Computed values

## Al$_{2}$CoTi$_{3}$C (space group Fd$\bar{3}$m, no. 227)
DFT (r2SCAN) results
EFG tensor eigenvalue V$_{zz}$ for Ti: -4.51 ×10²¹ V/m²
EFG asymmetry (Ti): 0.72
abs(C$_{Q}$) for Ti: 26.9 MHz
maximum titanium nuclear quadrupole resonance (NQR) frequency: 5.45 MHz
EFG tensor eigenvalue V$_{zz}$ for Co: -0.62 ×10²¹ V/m²
EFG asymmetry (Co): 0.00

## InMg$_{5}$La$_{6}$ (space group Cmmm, no. 65)
DFT (r2SCAN) results
EFG tensor eigenvalue V$_{zz}$ for In: -1.49 ×10²¹ V/m²
EFG asymmetry (In): 0.05
abs(C$_{Q}$) for In: 27.8 MHz
maximum indium nuclear quadrupole resonance (NQR) frequency: 4.63 MHz